Q: What does LDA give for BaCaMo4O8 (Amm2) (+1.2% [001] uniaxial strain)?
A: The DOS near E_F (about ±0.4 eV) is 0.325 states/eV per atom.

Q: What does LDA give for Ru2CuAl3 (P4/mmm)?
A: The DOS near E_F (about ±0.4 eV) is 0.414 states/eV per atom.

Q: What does vdW-DF3-opt2 give for BeCu2GeSe4 (I-42m)?
A: The DOS near E_F (about ±0.4 eV) is 0.237 states/eV per atom.

Task: estimate the PBEsol result for paramontroseite VO2 (shear strain of +3.6% between the [001] and [100] directions).
Answer: DOS near E_F (about ±0.4 eV) 0.514 states/eV per atom, spin polarization P close to the Fermi level 85.62 %, maximum site-projected spin moment 0.841 μ_B, strain energy per atom 2.065 meV atom⁻¹ and shear stress component 1.757 GPa

Task: estimate the r²SCAN result for 312 MAX phase Ti3C2Ge (biaxial ε_∥ = +0.8%, (0001) plane).
Answer: DOS near E_F (about ±0.4 eV) 0.314 states/eV per atom, strain energy per atom 2.010 meV atom⁻¹ and mean biaxial stress (tension positive) 3.289 GPa

Task: estimate the r²SCAN+D3(BJ) result for ZrTe (P4/nmm).
Answer: DOS near E_F (about ±0.4 eV) 0.522 states/eV per atom

Task: estimate the r²SCAN result for TaNbRu2 (Imma).
Answer: DOS near E_F (about ±0.4 eV) 0.842 states/eV per atom, highest Gamma-point phonon wavenumber of the calculated cell 234.7 1/cm and energy of mixing ΔE_mix (reference states: TaRu and NbRu, both in space group Cmmm) 1.143 meV atom⁻¹

Task: estimate the PBEsol result for Cd3HgSn4S4 (Cm) (-1% [001] uniaxial strain).
Answer: DOS near E_F (about ±0.4 eV) 0.233 states/eV per atom, strain energy per atom 0.242 meV atom⁻¹ and σ (uniaxial, tension positive) -0.350 GPa

Task: estimate the r²SCAN+SOC result for MoV2 (I4_1/amd).
Answer: DOS near E_F (about ±0.4 eV) 0.733 states/eV per atom

Task: estimate the rVV10 result for NiCoS2 (P-4m2) (uniaxial strain ∥ [100]: +1.5%, transverse dimensions constant).
Answer: DOS near E_F (about ±0.4 eV) 1.013 states/eV per atom, highest Gamma-point phonon wavenumber of the calculated cell 316.7 1/cm, maximum site-projected spin moment 1.308 μ_B, strain energy per atom 1.557 meV atom⁻¹ and σ (uniaxial, tension positive) 1.707 GPa

Q: What does PBEsol give for Ti6CN5 (R32)?
A: The DOS near E_F (about ±0.4 eV) is 0.714 states/eV per atom, the spin polarization P close to the Fermi level is 15.62 %, the arithmetic mean of the Voigt and Reuss shear moduli is 144.8 GPa, the Hill-averaged Young's modulus is 367.8 GPa, the stiffness matrix element C11 is 502.0 GPa and the stiffness matrix element C12 is 158.4 GPa.

Q: What does PBEsol give for Ta3Nb5Au2 (Amm2)?
A: The DOS near E_F (about ±0.4 eV) is 0.936 states/eV per atom, the highest Gamma-point phonon wavenumber of the calculated cell is 222.2 1/cm and the energy of mixing ΔE_mix (reference states: Ta4Au and Nb4Au, both in space group Fmmm) is -3.841 meV atom⁻¹.